Computed values

r2SCAN with HSE06 band edges predicts that the point defect O(i) in Ba2Nb2O7 (Cmc2_1, #36) has a no. of unpaired electrons for defect charge +2 of 0.00.
r2SCAN gives the 119Sn Mössbauer resonance in La3Sn2 (P4/mbm, #127) a tin quadrupole splitting Δ of -1.44 mm/s and a Vzz(Sn) of 17.1 ×10²¹ V/m².
r2SCAN predicts that Ca2Ni3IrSn4 (P-4m2, #115) has a magnitude of CQ(Ir) of 49.0 MHz and a frequency of the uppermost Ir NQR line of 24.5 MHz.
r2SCAN+SOC predicts that LuMn4Al8 (I4/mmm, #139) has a magnetocrystalline anisotropy constant of -0.22 MJ/m³ and a magnetic anisotropy ΔE of -0.067 meV per magnetic atom.
r2SCAN with HSE06 band edges gives the point defect La(Ba) in Ba4MgSi2N6 (Fddd, #70) (at (0.12, 0.12, 0.29), Wyckoff 16g, synthesis conditions most conducive to this defect) (remark: further charges may be stable) a defect formation enthalpy with the Fermi energy at midgap of -0.28 eV.
r2SCAN predicts that Rh2FeIn (P4/mmm, #123) has a shear modulus G of 59.9 GPa, a Young's modulus of 162 GPa and an A^U of 3.1.
r2SCAN+rVV10 with HSE06 band edges predicts that orthorhombic SrBi2Ta2O9 (100) covered by tetragonal AlGaAs2 (001) [zincblende (100)] (remark: this method missed its lab check) has a valence band step from SrBi2Ta2O9 to AlGaAs2 of 2.87 eV and a conduction band step from SrBi2Ta2O9 to AlGaAs2 of 0.87 eV.
r2SCAN+SOC gives VNi2Pt8 (C2/m, #12) a Ni orbital moment for magnetization along the b axis of 0.020 μB, a m_orb(V) for M ∥ [0.43 0 1] of 0.084 μB and a m_orb(Ni) for M ∥ [0.43 0 1] of 0.026 μB.
r2SCAN+rVV10 predicts that Na2HgIn2I6 (P-1, #2) has a Vzz(Hg) of -76.7 ×10²¹ V/m² and a mercury electric field gradient (EFG) asymmetry parameter of 0.32.
r2SCAN predicts that EuIrIn4 (Pmma) has a Vzz(Ir) of 0.88 ×10²¹ V/m² and an iridium electric field gradient (EFG) asymmetry parameter of 0.47.
r2SCAN+rVV10 predicts that La4SnP2 (Cmcm, #63) has a phosphorus electric field gradient (EFG) asymmetry parameter of 0.10.
r2SCAN gives the 193Ir Mössbauer resonance in BaRuIrO6 (P312, #149) an iridium quadrupole splitting Δ of -3.58 mm/s, a Vzz(Ir) of -23.2 ×10²¹ V/m² and an iridium electric field gradient (EFG) asymmetry parameter of 0.00.